Hf<sub>2</sub>Ta<sub>3</sub>Si<sub>4</sub> (P2<sub>1</sub>/c, monoclinic)
functional: HISS
calculated band gap: 0.00 eV

Co<sub>2</sub>PtNiAl<sub>2</sub> (P4mm, tetragonal), (110) surface, 5.9 Å film
functional: DFT (PBEsol)
calculated band gap: 0.00 eV

NbCo<sub>5</sub> (Cmmm, orthorhombic), (100) surface, 7.1 Å film
functional: SCAN+rVV10
calculated band gap: 0.00 eV

HgAlSCl (P3m1), (11-20) surface, 3.6 Å film
functional: HISS+SOC
calculated band gap: 3.43 eV

K2NiF4-type Ca<sub>2</sub>SiO<sub>4</sub>, (001) surface, 17.4 Å film
functional: r2SCAN meta-GGA
calculated band gap: 3.48 eV

Ni<sub>2</sub>Ag<sub>2</sub>In<sub>5</sub>Bi (P3m1, trigonal)
functional: DFT (PBEsol)
calculated band gap: 0.00 eV

ZnGeN2 (I-42d), (110) surface, 4.8 Å film
functional: WC
calculated band gap: 1.41 eV
lab value: bulk ZnGeN2 (Pna21): band gap 3.4 eV (photoluminescence)

Fe<sub>4</sub>Pt<sub>2</sub>Pd<sub>3</sub> (C2/m, monoclinic), (100) surface, 12.0 Å film
functional: DFT (PBEsol)
calculated band gap: 0.00 eV